## Nb2V3Si4 (space group P21/c)
r²SCAN results
modulus of rigidity: 111 GPa
Young's modulus (Y): 281 GPa